F at the O position adjacent to a H interstitial defect in low quartz (SiO₂) (charge -1, spin 1/2, about C1 symmetry, nucleus: O with 2 Si at 1.61 to 1.65 Å, 1.65 Å from the atom with the most spin) was studied in r2SCAN on HSE06 geometries (remark: this charge is never the stable one; in a test radical the isotropic part was over 25% off the all-electron value), where its isotropic ¹⁷O hyperfine coupling a equals -15.0 MHz and its axial ¹⁷O hyperfine coupling b (A∥ = a + 2b) equals -2.50 MHz.
Within DD-PBE0 on HSE06 geometries, N at the O position adjacent to N at the O position in monoclinic HfO₂ (No. 14) (charge +3, spin 1/2, on the O site with 3 Hf at a mean 2.08 Å and the O site with 3 Hf at a mean 2.08 Å, about C1 symmetry, nucleus: O with 4 Hf at 2.14 to 2.24 Å, 2.6 Å from the atom with the most spin) is found to have an isotropic ¹⁷O hyperfine coupling a of -2.85 MHz, an axial ¹⁷O hyperfine coupling b (A∥ = a + 2b) of -1.44 MHz, a quadrupole coupling eQVzz/h of ¹⁷O of -0.92 MHz and a net spin on the atom (in its Voronoi cell) of 0.010 electrons.
Within HSE06, La at the Zr position in ordered Hf₀.₅Zr₀.₅O₂ (No. 7) (polar orthorhombic phase, Hf and Zr in alternate (001) planes, charge +2, spin 3/2, about C1 symmetry, nucleus: O with 2 Hf at 2.08 to 2.09 Å, 1 O at 2.29 Å and 1 La at 2.43 Å, 4.4 Å from the atom with the most spin) (remark: a lower, rearranged state exists; the ground state is unsure; the defect's images may have set the spin's place) is found to have an isotropic ¹⁷O hyperfine coupling a of -17.9 MHz, an axial ¹⁷O hyperfine coupling b (A∥ = a + 2b) of -19.9 MHz, a quadrupole coupling eQVzz/h of ¹⁷O of -5.84 MHz, a field-gradient asymmetry η of 0.26, a net spin on the atom (in its Voronoi cell) of 0.371 electrons and a net s spin on the atom (in its PAW sphere) of 0.009 electrons.
A vacancy of Al next to a vacancy of O in θ-Al2O3 (C2/m) (charge +2, spin 3/2, on the Al site with 4 O at a mean 1.77 Å and the O site with 3 Al at a mean 1.83 Å, about Cs symmetry, nucleus: O with 3 Al at 1.80 to 1.94 Å, 2.98 Å from the atom with the most spin, mean of 2 alike) was studied in PBEsol on HSE06 geometries (remark: the ground state is unsure), where its isotropic ¹⁷O hyperfine coupling a equals -7.01 MHz, its axial ¹⁷O hyperfine coupling b (A∥ = a + 2b) equals -22.0 MHz, its quadrupole coupling eQVzz/h of ¹⁷O equals -4.98 MHz and its net spin on the atom (in its Voronoi cell) equals 0.418 electrons.
Within PBEsol on HSE06 geometries, N at the O position in bixbyite In₂O₃ (No. 206) (charge +3, spin 1, about C1 symmetry, nucleus: O with 4 In at 2.15 to 2.25 Å, 2.86 Å from the atom with the most spin) is found to have an isotropic ¹⁷O hyperfine coupling a of -3.26 MHz, an axial ¹⁷O hyperfine coupling b (A∥ = a + 2b) of -2.60 MHz, a quadrupole coupling eQVzz/h of ¹⁷O of -1.19 MHz and a net spin on the atom (in its Voronoi cell) of 0.041 electrons.
Within r2SCAN on HSE06 geometries, C at the O position adjacent to a H interstitial defect in monoclinic ZrO₂ (No. 14) (charge 0, spin 1/2, on the O site with 3 Zr at a mean 2.09 Å, about C1 symmetry, nucleus: O with 4 Zr at 2.17 to 2.31 Å, 2.91 Å from the atom with the most spin) (remark: this charge is never the stable one; in a test radical the isotropic part was over 25% off the all-electron value) is found to have an isotropic ¹⁷O hyperfine coupling a of -11.0 MHz and an axial ¹⁷O hyperfine coupling b (A∥ = a + 2b) of -3.47 MHz.
Au on Zn's site in wurtzite ZnO (P63mc) (charge +2, spin 1/2, about Cs symmetry, nucleus: O with 3 Zn at 1.95 to 2.06 Å and 1 Au at 2.01 Å, 3.48 Å from the atom with the most spin, mean of 2 alike) was studied in DD-PBE0 on HSE06 geometries, where its isotropic ¹⁷O hyperfine coupling a equals -3.81 MHz, its axial ¹⁷O hyperfine coupling b (A∥ = a + 2b) equals -9.42 MHz, its quadrupole coupling eQVzz/h of ¹⁷O equals -6.45 MHz and its net spin on the atom (in its Voronoi cell) equals 0.048 electrons.
Ga at the Ti position in rutile TiO₂ (No. 136) (charge +1, spin 1, about Cs symmetry, nucleus: O with 3 Ti at 1.92 to 2.02 Å, 2.75 Å from the atom with the most spin, mean of 4 alike) was studied in DD-PBE0 on HSE06 geometries, where its isotropic ¹⁷O hyperfine coupling a equals -1.58 MHz, its axial ¹⁷O hyperfine coupling b (A∥ = a + 2b) equals -2.40 MHz, its quadrupole coupling eQVzz/h of ¹⁷O equals 1.46 MHz and its net spin on the atom (in its Voronoi cell) equals 0.026 electrons.